Calculated properties

crystal  space group  method  computed Eg^dir [eV]
Si₅GeN₈  Pm, No. 6  mBJ  5.251